We ran MACE-MPA-0 (machine-learned potential) on Cs2NaAuO (space group P4/mmm, tetragonal) and found that its elastic stiffness c44 is 7.46 GPa, its Poisson's ratio (Voigt–Reuss–Hill average) is 0.277, its polycrystalline longitudinal elastic wave velocity vl is 2.394 km/s, its vt (polycrystal) is 1.329 km/s and its Debye temperature derived from elastic moduli is 137.6 K.
When ordered In0.2Ga0.8As0.4P0.6 (space group R3m, rhombohedral) is calculated with GFN1-xTB (tight binding), the elastic stiffness c44 is 30.13 GPa, the Poisson's ratio (Voigt–Reuss–Hill average) is 0.283, the Vickers hardness (empirical model) is 5.073 GPa, the polycrystalline longitudinal elastic wave velocity vl is 4.956 km/s, the vt (polycrystal) is 2.725 km/s and the Debye temperature derived from elastic moduli is 316.3 K.
When Ga2AlBSb4 (space group P-42m, tetragonal) is calculated with DFT (PBEsol), the elastic stiffness c44 is 44.25 GPa, the Poisson's ratio (Voigt–Reuss–Hill average) is 0.255, the Vickers hardness (empirical model) is 5.414 GPa, the polycrystalline longitudinal elastic wave velocity vl is 4.518 km/s, the vt (polycrystal) is 2.591 km/s and the Debye temperature derived from elastic moduli is 289.9 K.
We ran SevenNet-l3i5 (machine-learned potential) on RbCrS2 (space group R3m) and found that its elastic stiffness c44 is 25.77 GPa, its Poisson's ratio (Voigt–Reuss–Hill average) is 0.264, its polycrystalline longitudinal elastic wave velocity vl is 4.877 km/s, its vt (polycrystal) is 2.761 km/s and its Debye temperature derived from elastic moduli is 326.6 K.